AgInTeSe [I212121]
functional: derived from the RPA on the volume (on r2SCAN's orbitals)
RPA mass density: 5.85 g/cm³

alpha-quartz-type BO4P
functional: derived from the RPA on the volume (on r2SCAN's orbitals)
RPA mass density: 3.106 g/cm³
measured: density 3.05 g/cm³ (high-pressure trigonal, quartz form, experimental density)

ZrTaC2 [R-3m]
functional: derived from the RPA on the volume (on r2SCAN's orbitals)
RPA mass density: 10.37 g/cm³

Ruddlesden–Popper Ba3O7Zr2
functional: derived from the RPA on the volume (on r2SCAN's orbitals)
RPA mass density: 6.10 g/cm³

Cd2ZnSe3 (cadmium zinc selenide) [Imm2, orthorhombic]
functional: derived from the RPA on the volume (on r2SCAN's orbitals)
RPA mass density: 5.53 g/cm³

CeTiGe (cerium titanium germanide) [I4/mmm, tetragonal]
functional: derived from the RPA on the volume (on r2SCAN's orbitals)
RPA mass density: 6.39 g/cm³

CuTaO3 [C2/m]
functional: derived from the RPA on the volume (on r2SCAN's orbitals)
RPA mass density: 7.08 g/cm³

Mg2N8Si5 [Cc, monoclinic]
functional: derived from the RPA on the volume (on r2SCAN's orbitals)
RPA mass density: 2.957 g/cm³

Mg2InPN4 [Pmn21]
functional: derived from the RPA on the volume (on r2SCAN's orbitals)
RPA mass density: 4.367 g/cm³

InAlO3 (indium aluminum oxide) [R3c, rhombohedral]
functional: derived from the RPA on the volume (on r2SCAN's orbitals)
RPA mass density: 6.17 g/cm³

ScHfSi2 [Amm2]
functional: derived from the RPA on the volume (on r2SCAN's orbitals)
RPA mass density: 6.70 g/cm³

FeSi-type SiTc
functional: derived from the RPA on the volume (on r2SCAN's orbitals)
RPA mass density: 7.73 g/cm³
measured: density 7.848 g/cm³ (X-ray)